First-principles data

At the DFT-PBEsol level, orthorhombic B6N5P in Pmm2, #25 shows a volume of 7 A^3/atom.
At the rVV10 level, SrN2 in I4/mmm shows a volume of 15 A^3/atom.
According to DFT-PBEsol, orthorhombic HfO8SiSn2 in Cmmm, #65 has a ΔEf of -2.4 eV atom⁻¹.
At the r2SCAN+SOC level, tetragonal AlGa6La in P4/mmm, #123 (remark: doubtful: the k-mesh, or the interpolation on it, may be too coarse) shows an electronic density of states near the Fermi level (within about 0.2 eV) of 0.357 states/eV per atom.
At the DFT-PBEsol level, trigonal Cd2S2SeSn in P3m1, #156 (with the lattice vectors of Pb2SnS2Se) (remark: doubtful: a control may not isolate what it is meant to, or may not be quite as described; without LO-TO splitting) shows an ω_max(Γ) of 218 cm⁻¹.
At the optB88-vdW level, monoclinic La3SSe2Te3Tl3 in Cm, #8 shows a ΔEf of -1.4 eV atom⁻¹.
At the r2SCAN+rVV10 level, rhombohedral Ca3Nb2O8 in R-3m, #166 shows a CBM effective mass of 0.47 m₀.
According to optB88-vdW, tetragonal Mo2RhV in P4/mmm, #123 (with the lattice vectors of Ta2VRh) has an electronic density of states near the Fermi level (within about 0.2 eV) of 1.161 states/eV per atom and a mean Fermi speed of 2.894 10⁵ m/s.